Crystal	Space group	Method	Density [g/cm³]	Cohesive energy [eV/atom]	States at Fermi level [per eV per atom]
Sc<sub>2</sub>Zr<sub>3</sub>In<sub>10</sub>Sn<sub>5</sub>	F222, no. 22	r2SCAN	7.68	3.58	0.298